V3GaN (Cmcm) / r²SCAN / average phonon frequency of the V atoms: 243 1/cm / average phonon frequency of the Ga atoms: 198 1/cm / average phonon frequency of the N atoms: 562 1/cm
CsHoCdTe3 (Cmcm) / r2SCAN+rVV10 and r2SCAN / band center of the strongest IR absorption: 96 1/cm / absolute infrared intensity of the most intense band: 251 km/mol / total IR intensity: 720 km/mol / highest longitudinal-optic (LO) polar mode frequency: 175 1/cm